First-principles data

crystal	symmetry	functional	remark	result
rhombohedral ordered ZnIn0.5Ga1.5O4	R-3m	DFT (PBEsol)	doubtful: two programs disagree under PBEsol	hole mass (harmonic mean over directions) 1.885 m_e
tetragonal PbSnZn2Te4	I-4	r2SCAN meta-GGA	-	hole mass (harmonic mean over directions) 0.628 m_e
rhombohedral Sr2AuAs	R3m	r2SCAN meta-GGA	-	hole mass (harmonic mean over directions) 1.350 m_e
Cd2Zn3Te5	I-4m2	BLYP	-	hole mass (harmonic mean over directions) 0.164 m_e
orthorhombic ordered Cs0.25Rb0.5Li0.25F	Imm2	DFT (PBEsol)	doubtful	hole mass (harmonic mean over directions) 3.942 m_e
monoclinic KIn3F4	Pm	DFT (PBEsol)	-	hole mass (harmonic mean over directions) 0.862 m_e; highest zone-centre vibration of the computed cell 247.6 cm⁻¹
monoclinic Mg2VO3	C2/m	HSE06 hybrid DFT	doubtful	hole mass (harmonic mean over directions) 2.645 m_e
triclinic BaAu2SiS3Se	P1	r2SCAN meta-GGA	-	hole mass (harmonic mean over directions) 0.507 m_e
rhombohedral LuAl3O6	R3	r2SCAN meta-GGA	doubtful	hole mass (harmonic mean over directions) 2.457 m_e
orthorhombic LaLuS3	Cmcm	mTASK	-	hole mass (harmonic mean over directions) 0.603 m_e
trigonal InGaAlP3	P3m1	DFT (PBEsol)	-	hole mass (harmonic mean over directions) 0.237 m_e; shear modulus (Hill average) 41.94 GPa; Young's modulus (Hill average) 106.7 GPa; elastic constant C11 139.4 GPa; elastic constant C12 48.31 GPa
MgPb2S2Se	Immm	r2SCAN meta-GGA	-	hole mass (harmonic mean over directions) 0.254 m_e
Ag2PbCl4	C2/m	MS0	-	hole mass (harmonic mean over directions) 1.639 m_e
tetragonal Al6PAs5	P-4m2	DFT-LDA	-	hole mass (harmonic mean over directions) 0.245 m_e
rhombohedral Sc4Ga3N7	R-3m	r2SCAN meta-GGA	-	hole mass (harmonic mean over directions) 0.591 m_e
trigonal ordered BeHg0.5Zn0.5Te2	P3m1	r2SCAN meta-GGA	-	hole mass (harmonic mean over directions) 0.303 m_e
tetragonal Mg2AlNbO6	I4/m	DFT (PBEsol)	doubtful	hole mass (harmonic mean over directions) 0.958 m_e
MgHgZn2Te4	P3m1	PBEsol+D3(BJ)	-	hole mass (harmonic mean over directions) 0.141 m_e
In3GaAl2P2As4	P1	r2SCAN meta-GGA	-	hole mass (harmonic mean over directions) 0.201 m_e; highest zone-centre vibration of the computed cell 422.3 cm⁻¹; energy of mixing from Ga2AlPAs2 and In2AlPAs2 in the Cm structure 4.905 meV/atom
tetragonal Fr2LuAgI5Br	I4mm	OFR2	-	hole mass (harmonic mean over directions) 0.555 m_e; energy of mixing from Fr2LuAgBr6 and Fr2LuAgI6 in the Fm-3m structure 4.002 meV/atom
Ga2Al4AsSb5	P3m1	DFT (PBEsol)	doubtful: the gap is so narrow that the bands may be inverted	hole mass (harmonic mean over directions) 0.095 m_e
triclinic Cd2Zn4Se4STe	P1	DFT (PBEsol)	-	hole mass (harmonic mean over directions) 0.238 m_e; shear modulus (Hill average) 22.49 GPa; Young's modulus (Hill average) 59.86 GPa; Poisson's ratio (Hill average) 0.331; longitudinal speed of sound in a polycrystal 4.045 km/s
monoclinic Na3AgBr3I	Cm	r2SCAN meta-GGA	doubtful	hole mass (harmonic mean over directions) 3.236 m_e
orthorhombic Rb2P5N	Fmmm	DFT (PBEsol)	-	hole mass (harmonic mean over directions) 0.330 m_e; highest zone-centre vibration of the computed cell 1279 cm⁻¹
CsLi2Bi	Pmmn	DFT-LDA	doubtful: the gap is so narrow that the bands may be inverted	hole mass (harmonic mean over directions) 0.168 m_e
InAlSSe	Pm	r²SCAN+D3(BJ)	-	hole mass (harmonic mean over directions) 0.448 m_e; highest zone-centre vibration of the computed cell 444.1 cm⁻¹
monoclinic YAgSeS	Cm	DFT-LDA	-	hole mass (harmonic mean over directions) 0.395 m_e; energy of mixing from YAgS2 and YAgSe2 in the C2/m structure 8.029 meV/atom
monoclinic SrSnNb2O8	C2/m	DFT-LDA	doubtful	hole mass (harmonic mean over directions) 2.458 m_e
orthorhombic ordered Mg0.75Hg0.25S	Cmmm	AK13	doubtful	hole mass (harmonic mean over directions) 0.615 m_e
cubic LiAlC	F-43m	PBEsol+D3(BJ)	-	hole mass (harmonic mean over directions) 0.429 m_e
Sr3CaAu2Sb2	P-4m2	r2SCAN meta-GGA	-	hole mass (harmonic mean over directions) 0.138 m_e; highest zone-centre vibration of the computed cell 176.0 cm⁻¹; energy of mixing from Sr2AuSb and Ca2AuSb in the Fm-3m structure 9.272 meV/atom
tetragonal LuGa4N5	I4/m	DFT (PBEsol)	-	hole mass (harmonic mean over directions) 0.407 m_e; shear modulus (Hill average) 119.8 GPa; Young's modulus (Hill average) 301.2 GPa; elastic constant C11 389.8 GPa; elastic constant C12 141.0 GPa